1. strontium ruthenium silicide (SrRuSi3) (I4mm, #107): r²SCAN unit-cell edge length a 4.231 Å, c 10.14 Å
2. barium molybdenum selenide (BaMo3Se3) (P6_3/m, #176): HSE06 computed band gap 0.0 eV
3. Zn4SSeTe2 (R3m, #160): r²SCAN computed largest eigenvalue gap in the neighborhood of the Fermi level 0.815 eV, computed E_gap (HOMO-LUMO) 0.815 eV
4. HfNi2Cu (I4/mmm), Sc substituting for Hf, 1 in 8: HSE06 density of states N(E) averaged over approximately EF ± 0.4 eV 0.303 states/eV per atom
5. intermetallic Ag3Sn(0001) surface (P6_3/mmc, #194), 9.5 Å film: PBEsol density of states N(E) averaged over approximately EF ± 0.2 eV 0.257 states/eV per atom
6. cobalt sulfide (CoS26) (P1, #1): PBEsol+DMFT maximum dynamically screened moment of a d shell in the paramagnetic state 1.165 μB, largest instantaneous d-electron local moment 1.541 μB
7. GeSiN2O (Pmm2, #25), neutral Si-on-Ge antisite defect, 40-atom cell, from the pure elements: PBEsol (remark: doubtful: the cell isn't fully relaxed) formation energy E_f -2.8 eV
8. rubidium sodium cadmium oxide (RbNaCdO2), (001) film, about 7 Å thick (on the ordered crystal's own axes), with Tl for the outermost Rb: r²SCAN electron affinity χ 2.2 eV
9. B1 YSb(001) surface, 9.2 Å film: HSE12 computed band gap 0.0 eV
10. Sc2PdAg (P4/mmm), (110) surface, 14.1 Å film: r2SCAN+D3(BJ)-ATM surface energy 1.4 J m-2
11. potassium copper oxide (K2CuO2) (I4/mmm, #139): r²SCAN formation energy per atom -1.1 eV atom⁻¹
12. Ge3Si (P21/m), (110) surface, 10.1 Å film, hydrogen-capped: LDA electron affinity χ 3.6 eV
13. barium iridium germanide (BaIrGe) (P2_13, #198), (001) facet, 6.7 Å film: vdW-DF2 WF 3.2 eV
14. Sn2Be2PAs3 (C2, #5), Pb incorporated on the Sn sublattice, 10% Pb: HLE17 computed largest eigenvalue gap in the neighborhood of the Fermi level 1.044 eV, computed E_gap (HOMO-LUMO) 1.044 eV
15. Bi2Te2Se(010) surface (P2_1/m, #11), 10.8 Å film: PBEsol (remark: doubtful: the cell's symmetry or starting geometry may have kept it from a lower structure) surface energy 0.3 J m-2
16. intermetallic La3Pd2Ni7 (C2/m, #12), Au incorporated on the Pd sublattice, 1 in 6: r²SCAN density of states N(E) averaged over approximately EF ± 0.4 eV 0.723 states/eV per atom
17. rock-salt TaC (Fm-3m, #225), Cr incorporated on the Ta sublattice, 1 in 16: r²SCAN (remark: doubtful) net μ_spin per cell 2.143 μB
18. rubidium strontium calcium arsenide (Rb2SrCaAs2) (P-4m2, #115), neutral Sr-site vacancy, 24-atom cell, from the pure elements: r²SCAN formation energy E_f 4.3 eV
19. AgSO4(100) surface (I-4, #82), 8.8 Å film: HSE06 WF 7.9 eV
20. K2CsAt3 (P-3m1, #164): PBEsol conduction-band effective mass 0.26 m_0
21. intermetallic TiMoCu (P4/nmm, #129): PBEsol (remark: without LO-TO splitting) top zone-centre optical mode 292 cm^-1
22. rubidium palladium iodide (Rb2PdI6) (I4/m, #87): PBEsol (remark: doubtful: it relaxed to a cell whose proportions differ from the given one's by over 8%) conduction-band effective mass 0.67 m_0
23. intermetallic VMo(111) surface (Fd-3m, #227), 10.5 Å film: PET-OMat-S (machine-learned potential) surface energy 3.0 J m-2
24. intermetallic MnCo4 (I4/m, #87): optPBE-vdW net magnetic moment μ 1.8 μB/atom